Computed values

| formula | symmetry | case | functional | electron mobility at 300 K (normal to the strained plane) [cm²/(V s)] | hole mobility at 300 K (mean over directions) [cm²/(V s)] | hole mobility at 300 K (in the strained plane, on average) [cm²/(V s)] | hole mobility at 300 K (normal to the strained plane) [cm²/(V s)] |
|---|---|---|---|---|---|---|---|
| ordered Sc0.5Al0.5N | P-4m2, #115 | +1% equibiaxial strain in (001) | PBEsol on HSE06 bands + SOC | 252.4 | 45.81 | 26.88 | 83.67 |